Simulation summary

PBEsol (partly with r²SCAN force constants) + T-matrix run on 3C-silicon carbide, Sn substitutional on C (Sn_{C}), charge-neutral (remark: not checked against measurements) finished: lowest-lying phonon scattering resonance frequency, phase-shift derived, sharp or broad = 3.7 THz